Calculated properties

crystal  symmetry  system  method  result  expt.
InAg6Al  P-6m2  -  r²SCAN+D3(BJ)  D(E) averaged from about 0.2 eV below to about 0.2 eV above EF 0.291 states/eV per atom  -
LiBa2AgSb2  P-6m2  -  HSE06  me* 0.31 m₀  -
Ca3W2N6  I4/mmm  -2.4% biaxial strain in the (001) plane  r²SCAN  lowest zone-center optical phonon frequency (negative if imaginary) 72.42 cm-1  -
ZrTaSi  I4/mmm  -  r²SCAN  D(E) averaged from about 0.4 eV below to about 0.4 eV above EF 0.471 states/eV per atom; largest normal-mode wavenumber at the simulation cell's Brillouin-zone center 355.1 cm-1  -
BaNiGe  P4/nmm  on the lattice of CaNiGe  WC  D(E) averaged from about 0.2 eV below to about 0.2 eV above EF 0.830 states/eV per atom  -
LaYInGe  Amm2  -  PBEsol  calculated E_gap 0.0 eV  -
2-MnP4  P-1  -1% biaxial strain in the (010) plane  HSE06  calculated Eg^dir 1.665 eV; strain energy per atom 3.682 meV atom⁻¹; mean in-plane stress σ∥ (positive = tensile) -4.259 GPa  unstrained MnP4 (monoclinic 8-layer (8L), C2/c): band gap 0.28 eV (single crystal, thermal gap, twice the resistivity activation energy, resistivity vs temperature)
InGa3Sb4Se4  Cm  -  HSE06+D3(BJ)  enthalpy of formation -0.4 eV atom⁻¹  -